HSE predicts that Cs2KMoCl6 (Fm-3m) has a calculated electronic band gap of 3.65 eV.